{"formula": "amorphous HfO2 surface with an OH density of 6.7 nm⁻²", "case": "HfCl4 adsorbed on a full inhibitor layer of 1-hexyne (bound by BuCCH + OH* → C6H9* + H2O; 5.0 per nm²), less one molecule per cell,, in-plane cell area 1.19 nm², pressure of the gas 10 Pa", "xc": "transition-state theory on rev-vdW-DF2//r²SCAN+rVV10", "remark": "not checked against measurements; it binds more strongly between the inhibitors; one patch of a glass that a learned potential made; rates may be too high at low temperature; with estimated vibrations", "log10 of the equilibrium fractional coverage by the intact molecule, ignoring reactions (250 °C)": -8.5}
{"formula": "clean W(110)", "case": "reaction AlEt3 → AlEt2* + Et* (AlEt3 = triethylaluminium) at a full inhibitor layer of butanethiol (bound by BuSH → C4H9S* + ½ H2; 6.1 per nm²), in-plane cell area 1.48 nm², pressure of the gas 10 Pa", "xc": "transition-state theory on rev-vdW-DF2//r²SCAN+rVV10", "remark": "not checked against measurements; from a constrained structure, not a true saddle; with estimated vibrations", "log10 of the rate constant of the reaction from the adsorbed state in s⁻¹ (250 °C)": -37.9}
{"formula": "amorphous SiO2 surface with an OH density of 4.1 nm⁻²", "case": "reaction O-H* + Y(MeCp)3 → O-Y(MeCp)2* + MeCpH (Y(MeCp)3 = tris(methylcyclopentadienyl)yttrium) at a full inhibitor layer of (dimethylamino)trimethylsilane (bound by SiMe3(NMe2) + H* → SiC3H9* + C2H7N; 2.8 per nm²), in-plane cell area 1.45 nm², pressure of the gas 10 Pa", "xc": "transition-state theory on optB88-vdW//r²SCAN+rVV10", "remark": "not checked against measurements; a spectator ligand has slipped on or left its metal; one patch of a glass that a learned potential made; the slab has a lower form; with estimated vibrations", "Arrhenius activation energy of the reaction from the adsorbed state (250 °C) [eV]": 3.10, "log10 of the rate constant of the reaction from the adsorbed state in s⁻¹ (250 °C)": -18.3, "log10 of the reaction probability per collision (250 °C)": -27.6}
{"formula": "TiN(100) (clean surface)", "case": "(cyclopentadienyl)tris(dimethylamido)zirconium adsorbed on a full inhibitor layer of butanethiol (bound by BuSH → C4H9S* + ½ H2; 5.6 per nm²), A = 1.78 nm² per cell", "xc": "r²SCAN+rVV10", "remark": "the reference layer relaxed to a lower form", "shortest distance from the molecule's H to an inhibitor's H [Å]": 2.16, "height of the precursor's Zr above the undisturbed layer's top heavy atom [Å]": 4.1, "net Bader charge of the adsorbed molecule [e]": 0.01}
{"formula": "clean Ru(0001)", "case": "reaction [C3H3N2]* + Ru(tmm)(CO)3 → [C3H3N2]Ru(tmm)(CO)2* + CO (Ru(tmm)(CO)3 = tricarbonyl(trimethylenemethane)ruthenium) at a full inhibitor layer of imidazole (bound by imidazole → C3H3N2* + ½ H2; 4.4 per nm²), in-plane cell area 1.57 nm², pressure of the gas 10 Pa", "xc": "transition-state theory on optB88-vdW//r²SCAN+rVV10", "remark": "not checked against measurements; a spectator ligand has slipped on or left its metal; an unconfirmed saddle; the top may be a constrained point on the way into the layer; with estimated vibrations", "log10 of the rate constant of the reaction from the adsorbed state in s⁻¹ (250 °C)": -0.6}